Simulation summary

O_i in a-In-Ga-O (In:Ga = 1:5), charge -2, as an oxide ion, with O bonded to Ga at 1.89 Å, Ga at 1.92 Å, In at 2.02 Å; r2SCAN (remark: a learned potential made the glass); harmonic frequency of the defect's highest localized mode with the host clamped 709 cm-1; q_Bader of that O -1.31 e
O_i in a-In-Ga-O (In:Ga = 3:1), charge -2, as an oxide ion, with O bonded to In at 2.08 Å, In at 2.14 Å, In at 2.25 Å, In at 2.26 Å; r2SCAN (remark: a learned potential made the glass); harmonic frequency of the defect's highest localized mode with the host clamped 540 cm-1; q_Bader of that O -1.28 e